According to r2SCAN molecular dynamics, a recoiling N atom in BN (hexagonal BN structure, bonded to 3 B, 192-atom cell at 0 K, at r2SCAN+rVV10's lattice, kicked about 3° off [11-20], 33° from pointing at a bonded neighbour, on a line that passes 0.1 Å from the N atom 2.5 Å ahead) has a greatest distance of the primary recoil atom from its original site for an initial kinetic energy of 35.7 eV of 3.31 Å.
At the r2SCAN molecular dynamics level, a recoiling Ga atom in GaN in P63mc (wurtzite structure, bonded to 4 N, 192-atom cell at 0 K, kicked about 3° off [10-10], 59° from pointing at a bonded neighbour, on a line that passes 0.6 Å from the N atom 3.7 Å ahead) shows a greatest distance of the primary recoil atom from its original site for an initial kinetic energy of 35.7 eV of 3.65 Å, a greatest distance of the primary recoil atom from its original site for an initial kinetic energy of 42.8 eV of 5.11 Å, a greatest distance of the primary recoil atom from its original site for an initial kinetic energy of 46.9 eV of 4.77 Å and a greatest distance of the primary recoil atom from its original site for an initial kinetic energy of 51.4 eV of 4.82 Å.